Computed values

At the GGA-PBEsol level, MoNaCl₆ (R-3) (+3% uniaxial strain along [0001], other dimensions held) (remark: without LO-TO splitting) shows a maximum zone-center phonon frequency (no LO-TO splitting) of 358 cm-1. According to HSE, ZnPbO3 (R32) has a computed smallest direct gap of 1.143 eV.